Calculated properties

Compound, Symmetry, Theory, Result
La16Pd15GeSb32, I-42m, DFT (r2SCAN), ΔEf -0.96 eV per atom
Na₄TeO₅ (1 1̄ 1), "P1̄, No. 2", DFT (r2SCAN), semilocal electron affinity χ = E_vac − EC 2.21 eV; semilocal IP 5.11 eV